Formula & Space group & Theory & Intrinsic thermopower at 900 K [μV K⁻¹] \\
\hline
tetragonal BaZrN₂ & P4/nmm & r²SCAN with spin–orbit coupling & -336 \\